Simulation summary

indium gallium arsenide In4GaAs5 (I-4) by r²SCAN => lattice parameter a 9.511 Å, unit-cell edge length c 6.021 Å, density ρ 5.509 g/cm^3, average nearest-neighbor distance 2.552 Å
LiNbO3-type ZnGeO3 (R3c), +2% uniaxial strain along [11-20], other dimensions held by r2SCAN+D3(BJ) => orientationally averaged electronic relative permittivity ε_r,∞ 4.387, orientationally averaged refractive index in the long-wavelength limit 2.095
intermetallic BaPtGa3 (I4mm) by r²SCAN => ρ_0λ along c 22.30 10⁻¹⁶ Ω m²
copper fluoride CuF3 (C2/m) by r2SCAN+D3(BJ) => lattice parameter a 4.997 Å, lattice parameter b 8.643 Å, density ρ 4.166 g/cm^3, average nearest-neighbor distance 1.896 Å, angle β between the conventional lattice vectors a and c 110.2 deg, min. Cu–1NN distance 1.895 Å